Calculated properties

VS2 (Cmcm) was studied in r2SCAN+D3(BJ), where its mean atomic volume equals 17 Å^3/atom.
Within MACE-MPA-0 (machine-learned potential), tetragonal InNiSc2 (P4/mmm) is found to have an E_form of -0.5 eV per atom.
La2CeIn2 (Immm) was studied in PET-OMat-S (machine-learned potential) (remark: doubtful: it relaxed to a cell whose proportions differ from the given one's by over 8%), where its transverse acoustic velocity vT in polycrystalline form equals 1.633 km s⁻¹ and its θD from the mean sound velocity equals 169.5 K.
the (10-10) hexagonal Co5Ir surface (P-62m) (3.8 Å slab) was studied in HSE, where its average DOS within approximately ±0.2 eV of the Fermi level equals 0.217 states/eV per atom and its spin polarisation of the electronic states near the Fermi level equals -10.63 %.
Within HSE, a neutral Pd vacancy (V_Pd) (site 2 of 4) in monoclinic In3Pd7 (C2/m) (supercell size: 30 atoms, chemical potential limit: Pd-rich) (remark: doubtful: it includes the strain energy of another functional's geometry) is found to have a defect formation enthalpy ΔHf of 1.3 eV.
Within HSE, the (10-10) beta-diniobium carbide surface (15.6 Å slab) is found to have a calculated band-gap energy of 0.0 eV. When bulk NbC0.5 (alloy, orthorhombic) is measured, the band gap is 0 eV (a metal, no gap).
As replacing P (As_P) (site 2 of 2) in rhombohedral zirconium monophosphide (R3m) (substituted fraction x = 1/14) was studied in r²SCAN, where its unit-cell parameter a equals 3.687 angstrom, its lattice parameter c equals 19.21 angstrom, its average bond length at the dopant site (6 nearest neighbors) equals 2.654 angstrom and its ΔV_atom/V_atom equals 0.747 %.
Within GGA-PBEsol, a neutral P vacancy (V_P) in orthorhombic Ba4GeP (Fddd) (24-atom supercell) is found to have an average DOS within approximately ±0.4 eV of the Fermi level of 0.745 states/eV per atom.
Within GGA-PBEsol, monoclinic Al2Mg3O8Si (Cm) is found to have a mh* (harmonic average over directions) of 3.691 m_0.
Cu replacing Mg (Cu_Mg) (14-fold site) in tetragonal AlMg5Pd (P4/mmm) (substituted fraction x = 1/20) was studied in SevenNet-l3i5 (machine-learned potential), where its energy of substitution equals 0.2 eV.
Within HSE, a neutral interstitial N atom (N_i) in orthorhombic Ir4La3P4 (Immm) (33-atom supercell) is found to have an average DOS within approximately ±0.4 eV of the Fermi level of 0.269 states/eV per atom.
Within HSE, Cl replacing S (Cl_S) (site 3 of 3) in orthorhombic Cd3S2Te (Fdd2) (substituted fraction x = 1/8) (remark: doubtful: it includes the strain energy of another functional's geometry) is found to have an energy of substitution of 0.8 eV.
A neutral Ge vacancy (V_Ge) (site 2 of 3) in tetragonal Ge4Ni3PtSr2 (P-4m2) (30-atom supercell) was studied in HSE, where its average DOS within approximately ±0.4 eV of the Fermi level equals 0.466 states/eV per atom.
Within r2SCAN0, I substituting for S in beta-CuCNS (R3m) (1 in 8) is found to have a calculated largest energy gap near the Fermi level of 2.901 eV, a calculated HOMO-LUMO energy gap ΔEHL of 2.901 eV, a net spin magnetic moment per cell of 1 μ_B and a largest local magnetic moment (spin contribution) of 0.471 μ_B. In experiments on CuCNS (β, R3m), the optical gap is 3.6 eV (p-type, absorption edge at 345 nm, diffuse reflectance).
Within r²SCAN, a neutral Zr vacancy (site 3 of 3) in Hf2Zr5C7 (R-3m) (42-atom cell, from the pure elements) is found to have a defect formation enthalpy ΔHf of 9.8 eV.
Within PET-OMat-S (machine-learned potential), a La substitutional (La_W) (14-fold site) in beta-tungsten (substituted fraction x = 1/32) is found to have an energy of substitution of 4.1 eV.
A neutral Nb vacancy (V_Nb) in trigonal NbS6Se2W3 (P3m1) (48-atom supercell, elemental reference states) was studied in r2SCAN-L (remark: doubtful: it includes the strain energy of another functional's geometry), where its defect formation enthalpy ΔHf equals 5.5 eV.
Within r²SCAN, a neutral Ga antisite on the Sb site (Ga_Sb) in hexagonal Ga3Hf3Sb3Ti7 (P-62m) (32-atom supercell) is found to have an average DOS within approximately ±0.4 eV of the Fermi level of 0.679 states/eV per atom.
the (001) orthorhombic Au5Cu6Zn surface (Immm) (5.9 Å slab) was studied in AM05 (remark: doubtful), where its work function φ equals 4.7 eV.
Lu replacing Y (Lu_Y) (14-fold site) in hexagonal In2PdY6 (P-62m) (substituted fraction x = 1/18) was studied in GGA-PBEsol, where its average DOS within approximately ±0.4 eV of the Fermi level equals 1.350 states/eV per atom.
A neutral Sn vacancy in Ba2SnBiO6 (Fm-3m) (40-atom cell) was studied in TM, where its average DOS within approximately ±0.4 eV of the Fermi level equals 0.070 states/eV per atom.
Within GGA-PBEsol, Ga substituting for Mo in scheelite-type CaMoO4 (I41/a) (1 in 4) (remark: doubtful: it relaxed to a cell whose proportions differ from the given one's by over 8%) is found to have an energy of substitution of 8.1 eV.
the (11-20) rhombohedral CsS2Sm surface (R-3m) (4.2 Å slab) was studied in HSE, where its largest local magnetic moment (spin contribution) equals 4.971 μ_B.
In replacing Fe (In_Fe) in L12 Fe3Pt (substituted fraction x = 1/24) was studied in BEEF-vdW, where its average DOS within approximately ±0.4 eV of the Fermi level equals 1.048 states/eV per atom, its spin polarisation of the electronic states near the Fermi level equals -43.14 % and its largest local magnetic moment (spin contribution) equals 2.740 μ_B.
Within r²SCAN, the (100) orthorhombic BaSiSr surface (Pnma) (16.8 Å slab) is found to have a surface energy γ of 0.5 J m⁻².
Within r2SCAN+rVV10, the (11-20) trigonal GeIKO6 surface (P312) (10.1 Å slab) is found to have a calculated band-gap energy of 1.5 eV.
Within GGA-PBEsol, Bi replacing Ti (Bi_Ti) in cubic strontium hexafluorotitanate (Fm-3m) (substituted fraction x = 1/4) is found to have a calculated largest energy gap near the Fermi level of 2.478 eV and a calculated HOMO-LUMO energy gap ΔEHL of 0.105 eV.
A sheet of Hf2TiS5Se was studied in r²SCAN, where its E_vac − E_VBM equals 6.3 eV.
Within MACE-MPA-0+D3(BJ) (machine-learned potential), N replacing O (N_O) (site 3 of 4) in monoclinic ordered Sn0.25Ge0.75O2 (P2/m) (substituted fraction x = 1/32) is found to have an energy of substitution of 4.1 eV.
the (110) tetragonal CuRh4Zr5 surface (P4/mmm) (4.6 Å slab) was studied in GGA-PBEsol, where its calculated band-gap energy equals 0.0 eV.
Within r²SCAN, NaCdSbS3 (C2/c) is found to have an E_form of -0.8 eV per atom.
Within GGA-PBEsol, Pd replacing Ge (Pd_Ge) in BGO (bismuth germanate) (substituted fraction x = 1/6) is found to have a calculated largest energy gap near the Fermi level of 1.141 eV and a calculated HOMO-LUMO energy gap ΔEHL of 0.071 eV. Experimentally, undoped Bi4Ge3O12 (eulytite, I-43d) has a band gap of 4.1 eV (298 K, approximate value).